Computed values

ZnTi2N (Cmcm, No. 63) / r2SCAN+rVV10, from the optical spectrum / plasma energy of the free electrons: 3.10 eV
TbCu6Al6 (Immm) / r2SCAN, from the optical spectrum / plasma energy of the free electrons: 5.48 eV
RhMnGe (Ima2, No. 46) / r2SCAN, from the optical spectrum / plasma energy of the free electrons: 2.59 eV
In4Ag2Sc (P4/mmm, No. 123) / r2SCAN, from the optical spectrum / plasma energy of the free electrons: 5.13 eV
YGe3 (Cmcm), wavelength: 633, thickness: 10 / PBEsol, from the optical spectrum / plasma energy of the free electrons: 5.22 eV
orthorhombic Tm-123 / r2SCAN, from the optical spectrum / plasma energy of the free electrons: 2.23 eV
LaBa4O5 (I4, No. 79) / r2SCAN+rVV10, from the optical spectrum / plasma energy of the free electrons: 2.89 eV
ZrCuGeAs (P4/nmm) / r2SCAN, from the optical spectrum / plasma energy of the free electrons: 3.07 eV
Al8Mn4Th (I4/mmm, No. 139) / r2SCAN, from the optical spectrum / plasma energy of the free electrons: 2.50 eV
Y8CN3 (R-3m, No. 166) / r2SCAN, from the optical spectrum / plasma energy of the free electrons: 3.22 eV
Mg6GaGe2 (P-62m), wavelength: 1240, thickness: 10 / r2SCAN+rVV10, from the optical spectrum / plasma energy of the free electrons: 4.30 eV
Co2CuGe2 (Pmma) / r2SCAN, from the optical spectrum / plasma energy of the free electrons: 4.78 eV
SmPdAl (Pnma) / r2SCAN, from the optical spectrum / plasma energy of the free electrons: 3.19 eV
BiNi6Sc12 (Im-3, No. 204) / r2SCAN, from the optical spectrum / plasma energy of the free electrons: 1.73 eV
In5IrSr (P4/mmm, No. 123) / r2SCAN, from the optical spectrum / plasma energy of the free electrons: 4.83 eV
Sb3AsTe2 (C2/c, No. 15) / r2SCAN+rVV10, from the optical spectrum / plasma energy of the free electrons: 8.26 eV
Zr3CdO (Cmcm) / r2SCAN, from the optical spectrum / plasma energy of the free electrons: 3.20 eV
NbCrGe (P-62m) / r2SCAN+rVV10, from the optical spectrum / plasma energy of the free electrons: 1.96 eV
Sc2LaS4 (Cmcm, No. 63) / r2SCAN, from the optical spectrum / plasma energy of the free electrons: 2.33 eV
TaTi4C4 (I4/m, No. 87) / r2SCAN, from the optical spectrum / plasma energy of the free electrons: 3.72 eV
SnCu3 (P6_3/mmc, No. 194) / r2SCAN, from the optical spectrum / plasma energy of the free electrons: 7.37 eV
NiFe4 (Fmmm, No. 69) / r2SCAN, from the optical spectrum / plasma energy of the free electrons: 6.61 eV
NiLa2P2 (P6_3/mmc, No. 194) / r2SCAN, from the optical spectrum / plasma energy of the free electrons: 1.86 eV
Sb3SiSe6 (R3, No. 146), wavelength: 1400, thickness: 10 / r2SCAN, from the optical spectrum / plasma energy of the free electrons: 1.95 eV
Co2Er3Ge4 (C2/m, No. 12) / r2SCAN, from the optical spectrum / plasma energy of the free electrons: 2.28 eV
La4SbTe2 (I-42d, No. 122), wavelength: 633, thickness: 10 / PBEsol, from the optical spectrum / plasma energy of the free electrons: 1.61 eV
SrLaBi (I4/mmm) / r2SCAN, from the optical spectrum / plasma energy of the free electrons: 2.96 eV
AuCu3-type Sn3Th (Pm-3m, No. 221) / r2SCAN+rVV10, from the optical spectrum / plasma energy of the free electrons: 7.44 eV
AlNi2P (P2_1/c, No. 14) / r2SCAN, from the optical spectrum / plasma energy of the free electrons: 3.82 eV
TbSb (Fm-3m) / r2SCAN, from the optical spectrum / plasma energy of the free electrons: 2.32 eV
Sn2Fe5B (I4/mcm, No. 140) / r2SCAN, from the optical spectrum / plasma energy of the free electrons: 3.58 eV
niobium gallium carbide MAX phase (P6_3/mmc, No. 194) / r2SCAN, from the optical spectrum / plasma energy of the free electrons: 4.57 eV